DFT results

formula  symmetry  functional  result
NaLi3ZnTeO6  C2  DFT-r2SCAN  E_f -1.8 eV per atom
PbZnNiO4  Imma  r2SCAN+U  electron occupation of the 6s subshell per lead atom 0.9; centre of gravity of the occupied Pb 6s states with respect to the top of the valence band -7.64 eV; electron occupation of the 6p subshell per lead atom 0.9; centre of gravity of the occupied Pb 6p states with respect to the top of the valence band -4.31 eV; electron occupation of the 3d subshell per zinc atom 9.9; centre of gravity of the occupied Zn 3d states with respect to the top of the valence band -4.96 eV
ZrZnCa₂S₅  Cmc2₁, #36  r2SCAN shifted to the HSE06 gap  RI at 589 nm (along a) 2.89; refractive index along the b axis at 589 nm 2.74; refractive index n in the crystallographic c direction at λ = 589 nm 2.75
Pu₃SrRb₄O₁₂  Im3̄m, #229  r2SCAN+U  magnetisation μ0M 0.21 T
KRaSiO₄H  P2₁, #4  DFT-r2SCAN  effective electron mass at 14° to the a direction 0.43 m_0; electron mass transverse to that direction 0.44 m_0
MoWTi₂C₃  Cm, #8  DFT-r2SCAN  mean Bader charge on titanium atoms 1.66 e; mean Bader charge on tungsten atoms 0.99 e; mean Bader charge on molybdenum atoms 0.91 e; mean Bader charge on carbon atoms -1.74 e
AlZnMn₂  P4/mmm, #123  DFT-r2SCAN  largest on-site spin moment (sphere-integrated) 3.51 μB; energy by which the best altermagnetic configuration is favored over the best non-altermagnetic one -111 meV per magnetic atom
Zn₇Cu₅  C2/m, #12  DFT-r2SCAN  unscreened Drude plasma frequency ħω_p 8.11 eV; minimum unscreened ħω_p over polarizations 7.93 eV; lowest plasmon frequency 12.47 eV; plasmonic quality factor −ε1/ε2 at 633 nm 1.5; solar absorptance αs (opaque) 20 %; daylight transmittance of a 10 nm film 33 %
cobalt arsenate  P2₁/c, #14  r2SCAN+U  electron occupation of the 2p subshell per oxygen atom 5.1; centre of gravity of the occupied O 2p states with respect to the top of the valence band -3.55 eV
CdSrLi₂Cl₆  C2/c, #15  r2SCAN + spin-orbit coupling  r2SCAN Eg w/ SOC 4.76 eV
Mn₂Te₃Se  Pm, #6  r2SCAN+rVV10  density of states at the Fermi energy 0.41 per eV per atom
AuAsO4  I-4  DFT-r2SCAN  m* of holes parallel to the (001) plane 8.7 m_0; hole effective mass along the c axis 4.1 m_0
Ca2Ag3Zn2  C2/m  DFT-r2SCAN  mean Bader charge on calcium atoms 1.37 e; mean Bader charge on silver atoms -0.70 e; mean Bader charge on zinc atoms -0.32 e
GaCs₂Sb₂  Pnma, #62  DFT-HSE06  theoretical bandgap energy 1.5 eV
LaAg6Ga2  P4/mmm  DFT-r2SCAN  ρ × λ (worst axis) 16.0 ×10⁻¹⁶ Ω m²
SnCuYSe₂S  Cmcm, #63  DFT-r2SCAN  conduction-band effective mass 0.64 m_0